A surface Rh atom (bonded to 9 Rh, and to C of the adsorbate; 0.1 Å above the adsorbate-free surface's top heavy atom) beside intact adsorbed Ru(EtCp)2 on bare Rh(111) (coverage 1.01 per nm²) was studied in PBEsol ΔSCF on r2SCAN+rVV10 geometries (remark: its lab check passed, but had no case like this; partly dissociated, with a bond stretched by over 18%), where its Rh 3d5/2 core-level binding energy relative to EF (calibrated against one experimental peak) equals 307.01 eV and its EB(Rh 3d5/2) − EB(substrate Rh 3d5/2) equals -0.20 eV.
Zn/Ti co-doped zinc-blende AlN (4.17% Zn and 4.17% Ti, as fractions of cation sites) (stress-free, one quasi-random Al44Zn2Ti2N48 cell) was studied in HSE06 on r2SCAN+rVV10 geometries (remark: this method missed its lab check), where its calculated band gap (counting any defect levels) equals 3.07 eV.
a short-circuited Al(111)/ZrO2(001)/Al(111) capacitor with a polar Pca2_1 film (8 cation planes thick, fcc Al strained to fit the film, abrupt single-domain model, polarization counted from cubic fluorite) was studied in TASK on r2SCAN+rVV10 geometries (remark: the same calculation in r2SCAN+rVV10 missed its lab check; the electrode is strained by up to 6.5%; includes any change in the interface's bonding), where its ΔΦB for electrons (P away from electrode − P toward electrode) equals -0.14 eV.
Within LC-ωPBE-D3(BJ)/SMD//B3LYP-D4, OH⁻ attack in water that cleaves the Ge–O bond of Ge(OH)3-OSi(OH)3 (a molecular model of SiGe oxide) (3 further explicit waters, etchant at 1 mol/L, associative path) (remark: this method missed its lab check; the change with temperature is unreliable) is found to have a log10 k (Eyring, per bond, k in s⁻¹, 80 °C, 1 M etchant) of 8.1.